Q: What does r²SCAN, of the electrons alone, at long wavelengths give for Cu$_2$As$_3$P [Pc]?
A: The index of refraction (n) is 4.190 and the optical anisotropy Δn is 0.330.

Q: What does GGA-PBEsol give for MgNb2O5 [Cmcm]?
A: The total magnetic moment per atom is 0.00 μB/atom.

Task: estimate the r²SCAN result for Cs5AgCl4 [P4/mmm].
Answer: electronic part of the relative permittivity (ε$_{el}$) 3.57, lowest optical phonon frequency 21 cm^-1, highest zone-centre phonon wavenumber with the longitudinal-optical (LO) correction 153 cm^-1 and vibrational frequency of Ag with all other atoms fixed 50 cm^-1

Task: estimate the HSE result for AuBaBr [P$\bar{3}$m1].
Answer: calculated bandgap 0.06 eV

Q: What does linear response in r²SCAN give for Th$_2$La [P$\bar{3}$m1]?
A: The λ$_{ep}$ (r2SCAN) is 1.34.

Task: estimate the isotropic Eliashberg theory in r²SCAN result for Rh$_3$YH [Pm$\bar{3}$m].
Answer: superconducting critical temperature T$_c$ (isotropic Migdal–Eliashberg, r2SCAN) 2.2 K

Q: What does GGA-PBE give for Cu$_4$NaS$_3$ [Cmcm]?
A: The crystallographic density D$_x$ is 4.43 g cm⁻³, the energy relative to competing phases is 46 meV/atom, the cohesive energy is 3.38 eV per atom and the DOS at the Fermi level is 0.32 per eV per atom.

Q: What does vdW-DF3-opt2 give for LiNaS [P2$_1$3]?
A: The crystallographic density D$_x$ is 1.70 g cm⁻³.